{"compound": "TaNbMoP3", "space_group": "Amm2", "method": "PET-OMat-S (machine-learned potential)", "formation energy per atom [eV/atom]": -0.84}
{"compound": "NaGe5", "space_group": "P-421m", "method": "DFT-PBEsol", "formation energy per atom [eV/atom]": 0.01}
{"compound": "WVS4", "space_group": "P-6m2", "method": "PBE+D3(BJ)", "formation energy per atom [eV/atom]": -0.97}
{"compound": "La2ScInO6", "space_group": "P4/mmm", "method": "DFT-r2SCAN", "formation energy per atom [eV/atom]": -3.12}
{"compound": "CoCdO3", "space_group": "Pnma", "method": "DFT-PBE", "formation energy per atom [eV/atom]": -0.84}
{"compound": "CoAg2Cu", "space_group": "P2/m", "method": "MACE-MPA-0 (machine-learned potential)", "formation energy per atom [eV/atom]": 0.33}
{"compound": "In4GeO8", "space_group": "C2/m", "method": "DFT (LDA)", "formation energy per atom [eV/atom]": -1.72}
{"compound": "CuBiO2", "space_group": "P4mm", "method": "DFT-PBEsol", "formation energy per atom [eV/atom]": -0.78}
{"compound": "PbSiC2", "space_group": "Pmm2", "method": "DFT-r2SCAN", "remark": "doubtful: it includes the strain energy of another functional's geometry", "formation energy per atom [eV/atom]": 0.86}
{"compound": "HfRuVN3", "space_group": "I4mm", "method": "PET-OMat-S (machine-learned potential)", "formation energy per atom [eV/atom]": -0.76}
{"compound": "Sc2InN3", "space_group": "Immm", "method": "DFT (LDA)", "formation energy per atom [eV/atom]": -1.75}
{"compound": "AlTaO4", "space_group": "P2/c", "method": "DFT-PBE", "remark": "doubtful: it includes the strain energy of another functional's geometry", "formation energy per atom [eV/atom]": -2.87}